Simulation summary

When the C-Au pair (C_i–Au_Si) in diamond cubic elemental silicon (#227) (charge -2, spin 1/2, about Cs symmetry, nucleus: Si with 1 C at 1.82 Å, 3 Si at 2.34 to 2.49 Å and 1 Au at 2.52 Å, 1.82 Å from the atom with the most spin) is calculated with HSE06 (remark: the isotropic part lacks core polarization), the ²⁹Si isotropic hyperfine coupling constant is 29.5 MHz and the anisotropic HF interaction constant b for ²⁹Si (defined by A∥ = a + 2b) is -0.82 MHz.